Calculated properties

Calculations on Pd on C's site in C (space group Fd-3m) (charge +2, no free-carrier scattering) with HSE06 (partly with r2SCAN force constants) + T-matrix and Boltzmann transport (remark: the same calculation in r2SCAN missed its lab check on dopants that give free carriers; from a small supercell, whose images affect the defect strongly) yield a defect concentration for a 10% reduction in lattice thermal conductivity at 300 K of 1.4e+18 cm⁻³ and a defect concentration for a 50% reduction in lattice thermal conductivity at 300 K of 2.1e+19 cm⁻³.
With r2SCAN + transition-state theory, we obtain for amorphous gallium zinc oxide (Ga:Zn = 1:2 in atomic ratio) with interstitial hydrogen (independent structural model 5 with 156 atoms) (remark: a learned potential made the glass; not checked against measurements) a hydrogen/deuterium diffusion coefficient ratio, DH/DD, at 100 °C of 2.7, a hydrogen/deuterium diffusion coefficient ratio, DH/DD, at 200 °C of 2.2, a hydrogen/deuterium diffusion coefficient ratio, DH/DD, at 300 °C of 1.9 and a hydrogen/deuterium diffusion coefficient ratio, DH/DD, at 400 °C of 1.7.
Calculations on the reaction [C2H6N]* + Ru(EtCp)2 → EtCp* + [C2H6N]Ru(EtCp) (Ru(EtCp)2 = bis(ethylcyclopentadienyl)ruthenium) at a full inhibitor layer of bis(dimethylamino)dimethylsilane (bound by SiMe2(NMe2)2 → SiC4H12N* + C2H6N*; 1.3 per nm²) on clean (110) surface of tungsten (A = 1.48 nm², P = 10 Pa) with transition-state theory on r2SCAN+rVV10 (remark: not checked against measurements; from a constrained structure, not a true saddle; with estimated vibrations) yield a log10(A / s⁻¹) for the reaction from the adsorbed state at 250 °C of 12.6 and a base-10 logarithm of the unimolecular rate constant from the adsorbed state in s⁻¹ at 250 °C of -31.5.
With DFT-r2SCAN, we obtain for a Br-for-N substitution (Br_N) in wurtzite AlN (net charge +2 e) a distance between Br and its 3 nearest Al neighbours of 2.35 Å, a Br–Al bond-stretching force constant (3 nearest Al neighbours) of 6.6 eV/Å², a separation between bromine and its 4th closest neighboring aluminum atom of 2.51 Å and a spring constant along the line from bromine to the 4th closest aluminum atom of 2.6 eV/Å².